Task: estimate the LAK ΔSCF on r²SCAN geometries result for a Zn atom (neighbours O at 1.84, 1.85 and 1.93 Å; nearest metal In at 2.95 Å; 3.83 Å from the defect) at interstitial H (charge +1; as a hydroxyl; nearest metals In at 2.6 Å, In at 2.6 Å, Zn at 3.7 Å, Zn at 3.7 Å and Zn at 3.8 Å) in amorphous InGaZnO4 of low density (4.75 g/cm³) (remark: not checked against measurements; a learned potential made the glass; without the cell's charged background, about 0.2 eV higher per unit of positive charge).
Answer: XPS chemical shift ΔE_b of the Zn 2p level relative to its mean in the defect-free film 0.73 eV

Task: estimate the HSE06 ΔSCF on r²SCAN geometries result for a pair made of a Zn atom occupying a Sn lattice site and a F atom occupying an O lattice site (Zn_Sn–F_O) in cassiterite (tin dioxide) (charge -1, atom: Zn with 5 O at 1.99 to 2.11 Å and 1 F at 2.37 Å, part of the defect) (remark: such values missed their lab check, which had only other elements).
Answer: Zn 2p XPS chemical shift vs. Zn on the Sn site (q = -2) 0.72 eV

Q: What does LAK ΔSCF on r²SCAN geometries give for a Zn atom (with a share of the trapped electrons; neighbours O at 1.95, 2.03 and 2.06 Å; nearest metal Ga at 2.42 Å; 1.85 Å from the defect) at an O vacancy (charge 0; the missing O was bonded to 1 In, 1 Ga and 2 Zn; nearest metals Ga at 1.8 Å, Zn at 1.9 Å, Zn at 2.4 Å, In at 2.5 Å and In at 3.4 Å) in amorphous indium gallium zinc oxide with an atomic ratio of In:Ga:Zn = 3:1:2 (remark: not checked against measurements; a learned potential made the glass)?
A: The XPS chemical shift ΔE_b of the Zn 2p level relative to its mean in the defect-free film is -0.06 eV.

Task: estimate the LAK ΔSCF on r²SCAN geometries result for a Zn atom (neighbours O at 1.93, 1.96, 2.00 and 2.09 Å; nearest metal In at 2.90 Å; 2.22 Å from the defect) at an O vacancy (charge +2; the missing O was bonded to 2 In and 2 Zn; nearest metals Zn at 2.2 Å, Zn at 2.7 Å, In at 2.9 Å, Ga at 3.1 Å and Ga at 3.1 Å) in amorphous In-Ga-Zn oxide (In:Ga:Zn = 3:1:1) (remark: not checked against measurements; a learned potential made the glass; without the cell's charged background, about 0.2 eV higher per unit of positive charge).
Answer: XPS chemical shift ΔE_b of the Zn 2p level relative to its mean in the defect-free film 0.53 eV

Q: What does LAK ΔSCF on r²SCAN geometries give for the nearest metal to an H on metal at interstitial H (charge -1) in amorphous In-Zn oxide (In:Zn = 2:1) (remark: not checked against measurements; a learned potential made the glass; without the cell's charged background, about 0.2 eV higher per unit of positive charge; most sites probably have a lower form)?
A: The average Zn 2p binding energy shift for 4 sites occupied by Zn, with respect to the Zn average in the defect-free film is -0.09 eV, the minimum Zn 2p core-level binding-energy shift over 4 Zn sites (relative to the Zn mean in the defect-free film) is -0.35 eV and the Zn 2p binding energy minus its mean over Zn atoms in the defect-free film, highest of 4 sites where the atom in question is Zn is 0.15 eV.